Task: estimate the r2SCAN result for the (01-12) facet of dolomite (calcium magnesium carbonate).
Answer: specific surface energy 0.74 J/m^2

Task: estimate the r2SCAN result for Na3CaSi8 (sodium calcium silicide) (P-4m2).
Answer: spectral width of the hyperbolic region 0.00 eV, CIELAB chroma C*ab 13, CIE 1976 lightness (L*) 65, redness (a*) 13, b* component in CIE L*a*b* color space 3 and lowest of the three principal plasma energies 2.64 eV

Task: estimate the r2SCAN result for the (111) facet of ZrNb13N (zirconium niobium nitride) (P4/mmm).
Answer: specific surface energy 2.30 J/m^2

Q: What does r2SCAN+rVV10 with the gap of HSE06, with independent particles give for wurtzite magnesium telluride (P63mc)?
A: The maximum principal long-wavelength index of refraction is 2.29 and the E0 (Wemple-DiDomenico model) is 5.8 eV.